Simulation summary

## 4H-SiC in P63mc, B on Si's site next to Cl on C's site
HSE06 results
binding energy (positive if they attract) (Fermi level at the valence band's top): 2.70 eV
binding energy (positive if they attract) (Fermi level at mid-gap): 2.99 eV
binding energy (positive if they attract) (Fermi level at the conduction band's bottom): 1.31 eV
binding energy (positive if they attract) (between neutral defects): 4.40 eV